At the r2SCAN level, UCr3Na4O14 (space group #2) shows an energy separation ΔE to the next valence band of 0.00 eV.

At the r2SCAN level, Ag3Sc3HfS8 (space group C2/m) shows an average Bader volume of Ag of 20.3 Å^3, an average Bader volume of Sc of 10.1 Å^3, an average Bader volume of Hf of 12.1 Å^3 and an average Bader volume of S of 26.7 Å^3.

At the r2SCAN level, In2Sr6P (space group #14) shows an unscreened plasma frequency of 1.12 eV, a v_F,rms of 2.60 ×10⁵ m/s, an interconnect figure of merit ρλ of 109 ×10⁻¹⁶ Ω m², an ω_p,min of 0.89 eV, a max. plasma freq. of 1.35 eV and a ρ × λ (best axis) of 76.4 ×10⁻¹⁶ Ω m².

At the r2SCAN level, AlPt4Mg2Y (space group #166) shows a formation enthalpy of -1.02 eV per atom.

At the r2SCAN level, apatite-type Ba5P3O12Br shows an average Bader volume of Ba of 24.2 Å^3, an average Bader volume of P of 2.9 Å^3, an average Bader volume of O of 16.4 Å^3 and an average Bader volume of Br of 32.4 Å^3.

At the r2SCAN+rVV10 level, RbKRu2S4 (space group C2) shows a volume of 24.6 Å^3/atom.

According to r2SCAN, CsNa2Y2BO11P2 (space group #63) has a hull distance of 0.0 meV/atom, a cohesion energy of 5.86 eV per atom and a density ρ of 3.64 g cm⁻³.

At the r2SCAN level, HoErO2CN2 (space group #156) (remark: 4f levels left out) shows a hull distance of 0.0 meV/atom and a density ρ of 7.10 g cm⁻³.